Q: What does r²SCAN+rVV10 shifted to the HSE06 gap give for NaTlCl<sub>3</sub> (R3)?
A: The n(E ⊥ c) at 589 nm is 1.96 and the n<sub>c</sub>(589 nm) is 1.97.